| Compound | Space group | Case | Theory | Result |
|---|---|---|---|---|
| NaCu3S3 | P63/mmc | - | r2SCAN | lowest principal plasma energy 1.20 eV; principal plasma energy ratio ħω_p,mid/ħω_p,max 1; solar-weighted absorptance of a planar surface 48 %; plasmonic quality factor −ε_1/ε_2 at 1064 nm 1.91; power reflection coefficient at 1064 nm 77 %; ΔR between polarizations at 1064 nm 45 points |
| CsKAl2O4 | #61 | - | r²SCAN+rVV10 | magnetic moment 0.00 μB/atom |
| Si3P4 | #12 | - | r2SCAN | volume per atom 23.5 A^3/atom |
| CuHgZnAlS4 | #82 | (110) surface plane | r²SCAN+rVV10 | E_surf 1.00 J/m^2 |
| (OF2)(CF4) | #35 | - | HSE06+D3 | magnetic moment 0.00 μB/atom |
| SiC2 | P42/mmc | - | r2SCAN | volume per atom 14.2 A^3/atom |
| Fe4Ga11Ge | P2/m | - | r2SCAN | formation energy from the elements -0.07 eV/atom |
| BaGa3AlThN6 | P1 | - | an optimally tuned hybrid (PBE-based, with a spin-orbit correction) | calculated smallest vertical gap minus fundamental gap at the optimally tuned hybrid level 0.08 eV |